DFT results

Ag<sub>3</sub>In(PO<sub>4</sub>)<sub>2</sub> (C2/m) by BSE on r2SCAN → phosphorus K-edge XANES linear dichroic signal 0.51 Mb, BSE core-exciton binding energy of the first P K-edge peak -3.5 eV
TaW2 (P63/mmc) by r²SCAN → width of the photon-energy range with indefinite permittivity 0.00 eV, chroma in the L*a*b* color space 3, lightness index L* 79, CIELAB red–green component 0.00, yellowness (b*) -3, lowest plasma energy ħω_p over all polarisations 3.42 eV
Sr2FeAl3O8 (P21) by r2SCAN+U → ρ<sub>calc</sub> 3.71 g/cm3, ΔE vs. competing phases 22 meV atom⁻¹
La4Te3 (Cmmm), (201) surface by r²SCAN → E<sub>surf</sub> 0.4 J/m^2
Ti<sub>4</sub>BN<sub>2</sub> (Cmcm) by isotropic Eliashberg theory in r2SCAN → isotropic Eliashberg T<sub>c</sub> 0.0 K
Ta<sub>2</sub>GaSb<sub>3</sub> (P-4m2) by G0W0@r2SCAN → G0W0 electron lifetime at 2 eV 10.0 fs, mean free path for inelastic scattering of 2 eV electrons at the G0W0 level 3.04 nm, mean free path for inelastic scattering of 5 eV electrons at the G0W0 level 0.9 nm, G0W0 hole lifetime at 2 eV 10.7 fs, hole λ<sub>inel</sub> (2 eV, G₀W₀) 4.0 nm
CdGeO<sub>3</sub> (C2/c) by r2SCAN with independent particles and HSE06's gap, at long wavelengths → static birefringence Δn (IPA) 0.040, long-wavelength refractive index (IPA) 1.85
TmScIn(10-13) surface (P6<sub>3</sub>/mmc) by r²SCAN → work function 3.4 eV
NaAlP<sub>2</sub>S<sub>6</sub> (P-31c), wavelength: 213, thickness: 1000, diameter: 30, bias: 2, gap: HSE06, bands: semilocal by AMSET (on r2SCAN's bands) → photodiode electron mobility μ<sub>n</sub> 50.2 cm²/Vs, hole mobility in the photodiode 8.5 cm²/Vs
defect chalcopyrite HgGa<sub>2</sub>Se<sub>4</sub> by DD-RSH-CAM with spin-orbit coupling → theoretical energy gap 2.1 eV [lab value: band gap 1.95 eV (300 K, unpolarized, optical absorption)]
NbFeGe (P-62m) by r2SCAN+DMFT at 600 K with a fixed double counting, paramagnetic, with an assumed rate for phonons → DMFT resistivity at 600 K 180 μΩ cm
TlBa<sub>2</sub>RuO<sub>6</sub> (C2/m) by r²SCAN → formation enthalpy -1.9 eV atom⁻¹